Simulation summary

Task: estimate the r²SCAN result for La3MnBi5 [P63/mcm].
Answer: mass per unit volume 9.22 g cm⁻³, decomposition energy (negative if stable) 59 meV/atom, cohesion energy 3.76 eV atom⁻¹ and electronic density of states at the Fermi level N(EF) 0.39 per eV per atom

Task: estimate the r2SCAN+rVV10 result for LaNbF7 [P-1].
Answer: volume 12.6 Å^3/atom

Q: What does HSE06 give for Cm2Zr2O7 [Fd-3m]?
A: The calculated direct band gap is 4.23 eV and the calculated SOC-corrected band gap is 3.67 eV.

Task: estimate the HSE06 result for Li2SrF4 [I-4].
Answer: calculated direct band gap 9.45 eV